Computed values

compound; space group; theory; result
Cu2NiPt; Cm; EAM (force field); "Voigt–Reuss–Hill shear modulus 60.14 GPa; E_Hill 161.9 GPa; Poisson's ratio (Voigt–Reuss–Hill average) 0.346; vL (polycrystal) 4.350 km s⁻¹; transverse wave speed cT in a polycrystalline solid 2.112 km s⁻¹; ΘD (elastic) 311.0 K"
HfTiAs2Br2; Pm; PBE+D3(BJ); "harmonic mean of the directional hole effective masses 1.430 m_e; Voigt–Reuss–Hill shear modulus 22.18 GPa; E_Hill 54.26 GPa; Poisson's ratio (Voigt–Reuss–Hill average) 0.223"